We ran PBEsol on a two-dimensional (2D) nanosheet of Bi1 F1 In1 P1 and found that its mean in-plane Young's modulus of the sheet is 44.80 N/m.